First-principles data

## Cu2FeGaO4 (space group P-3m1)
HSE06 results
max. abs. magnetic moment per Fe atom (within atomic spheres): 4.04 Bohr magnetons
max. abs. magnetic moment per O atom (within atomic spheres): 0.27 Bohr magnetons